{"formula": "MnMg3Te4", "sg": "No. 121", "xc": "HSE06", "computed E_gap [eV]": 3.16}